CHGNet 0.3.0 (machine-learned potential) gives hexagonal close-packed Ni (under +1.5% shear between [1-100] and [11-20]) a lowest zone-centre optic mode frequency (negative when imaginary) of 159.1 1/cm.

r2SCAN gives BiSbO3 in Pna21, orthorhombic (-1.5% axial strain in the [100] direction) a lowest zone-centre optic mode frequency (negative when imaginary) of 33.67 1/cm, a mean high-frequency relative permittivity of 4.937 and a static refractive index n(0) averaged over directions of 2.222.

r2SCAN gives WSc6O12 in R-3, rhombohedral (under +5.4% shear between [1-100] and [0001]) a lowest zone-centre optic mode frequency (negative when imaginary) of 126.2 1/cm.

HSE06 gives MnTa5 in P4/mmm, tetragonal a lowest zone-centre optic mode frequency (negative when imaginary) of 70.29 1/cm.

MACE-MPA-0 (machine-learned potential) predicts that InAg2Mg3 in P4/mmm, tetragonal has a lowest zone-centre optic mode frequency (negative when imaginary) of 60.53 1/cm.

PBEsol gives Mg2SeTe in R-3m, rhombohedral a lowest zone-centre optic mode frequency (negative when imaginary) of 78.79 1/cm, a mean high-frequency relative permittivity of 7.941 and a static refractive index n(0) averaged over directions of 2.818.

PET-MAD-S 1.6+D3(BJ) (machine-learned potential) gives BiSbTe5 in Cm, monoclinic (uniaxial strain ∥ [010]: -3%, transverse dimensions constant) a lowest zone-centre optic mode frequency (negative when imaginary) of 38.62 1/cm.

PET-MAD-S 1.6 (machine-learned potential) gives TiSi3C4 in P-4m2, tetragonal a lowest zone-centre optic mode frequency (negative when imaginary) of 196.4 1/cm.

HSE06 predicts that FeTa5 in P4/mmm, tetragonal (under biaxial strain of -1.2% in the (100) plane) has a lowest zone-centre optic mode frequency (negative when imaginary) of 46.24 1/cm.

PET-OMAD-S (machine-learned potential) gives ScCsTe2 in Ama2, orthorhombic a lowest zone-centre optic mode frequency (negative when imaginary) of 20.30 1/cm.

r2SCAN gives CdAg2GeSe4 in I-4, tetragonal a lowest zone-centre optic mode frequency (negative when imaginary) of 16.59 1/cm.

HSE12+SOC gives CaRuAl2 in P4/mmm a lowest zone-centre optic mode frequency (negative when imaginary) of 151.8 1/cm.

r2SCAN predicts that low-pressure Mg3BN3 (-1.5% axial strain in the [1-100] direction) has a lowest zone-centre optic mode frequency (negative when imaginary) of 52.07 1/cm, a mean high-frequency relative permittivity of 3.833 and a static refractive index n(0) averaged over directions of 1.958.

r2SCAN gives Al6PAs4Sb in P3m1, trigonal a lowest zone-centre optic mode frequency (negative when imaginary) of 42.10 1/cm.

r2SCAN gives CdMg2N2 in I4/mmm, tetragonal (cell parameters taken from Mg2ZnN2) a lowest zone-centre optic mode frequency (negative when imaginary) of 100.4 1/cm.

PBEsol gives GaAu2MgBa in I-4m2, tetragonal a lowest zone-centre optic mode frequency (negative when imaginary) of 58.91 1/cm, a 300 K lattice-scattering resistivity in the basal plane of 20.90 μΩ cm, a c-axis resistivity due to electron-phonon scattering at room temperature of 44.25 μΩ cm, an electron-phonon mass enhancement parameter λ of 0.470 and an electronic mean free path ℓ at room temperature of 6.089 nm.

PBEsol predicts that SnCdPb2Te4 in P4mm, tetragonal has a lowest zone-centre optic mode frequency (negative when imaginary) of -25.82 1/cm.

BEEF-vdW predicts that Ba3Au2Zn2As4 in P-3m1 (remark: doubtful: differences from other cells or methods may come from unequal k-meshes, smearings or other settings) has a lowest zone-centre optic mode frequency (negative when imaginary) of 32.57 1/cm.

r2SCAN predicts that InB4NAs4 in R3m, rhombohedral (under biaxial strain of +2.4% in the (10-10) plane) has a lowest zone-centre optic mode frequency (negative when imaginary) of 67.22 1/cm.

Experiment gives ZrSrO3 (Pnma) a thermal conductivity of 0.0226 W/(cm K) (ceramic, 298.2 K, 88% dense). r2SCAN gives ZrSrO3 in C2/m, monoclinic a lowest zone-centre optic mode frequency (negative when imaginary) of 93.62 1/cm, a mean κ_lat (T = 300 K) of 6.566 W m⁻¹ K⁻¹ and an isotropic average of the lattice thermal conductivity tensor at room temperature in the absence of isotopic disorder of 6.591 W m⁻¹ K⁻¹.

PET-OMAD-S (machine-learned potential) predicts that Y6P3TeS2 in C2/m (+2.25% shear strain between [100] and [010]) has a lowest zone-centre optic mode frequency (negative when imaginary) of 98.90 1/cm.

PET-OMAD-S (machine-learned potential) gives Sn2Cd2S3Se in R3m, rhombohedral (cell parameters taken from Pb2Sn2S3Se) a lowest zone-centre optic mode frequency (negative when imaginary) of -54.54 1/cm.

r2SCAN+D3(BJ) predicts that VMgCaI6 in P312, trigonal (under biaxial strain of +1% in the (0001) plane) has a lowest zone-centre optic mode frequency (negative when imaginary) of 45.86 1/cm.

Stillinger-Weber (force field) gives Zn3Cd3SeTe5 in P3m1, trigonal (at p = 2 GPa) a lowest zone-centre optic mode frequency (negative when imaginary) of 27.96 1/cm.

PET-OMat-S (machine-learned potential) predicts that SnInAg2Sb2 in R3m, rhombohedral (-1.5% axial strain in the [0001] direction) has a lowest zone-centre optic mode frequency (negative when imaginary) of 26.07 1/cm.

r2SCAN gives chalcopyrite AgInSe2 in I-42d (-1.5% uniaxial strain along [110]) a lowest zone-centre optic mode frequency (negative when imaginary) of 23.50 1/cm.

PET-OMAD-S (machine-learned potential) predicts that BiGaF6 in R-3 (-0.5% biaxial strain in the (11-20) plane) has a lowest zone-centre optic mode frequency (negative when imaginary) of 97.75 1/cm.

PBEsol predicts that ZrHgAg2S2TeSe in P1, triclinic has a lowest zone-centre optic mode frequency (negative when imaginary) of 18.61 1/cm.

r2SCAN predicts that MnCu2SiSe4 in I-42m, tetragonal has a lowest zone-centre optic mode frequency (negative when imaginary) of 56.49 1/cm.

PBEsol gives Cu2BaO2 in I41/amd, tetragonal a lowest zone-centre optic mode frequency (negative when imaginary) of 46.03 1/cm.

PBEsol gives LiLa2C3O9F in P-6m2 a lowest zone-centre optic mode frequency (negative when imaginary) of -35.80 1/cm, a mean high-frequency relative permittivity of 3.254, a static refractive index n(0) averaged over directions of 1.804 and a signed birefringence (n_ε − n_ω) of -0.188.

PBEsol predicts that Ca2PtH4 in I4/mmm has a lowest zone-centre optic mode frequency (negative when imaginary) of 125.8 1/cm.